Simulation summary

MgSn(BO3)2 in R-3 was studied in r2SCAN, where its high-frequency dielectric constant ε_∞ equals 3.17.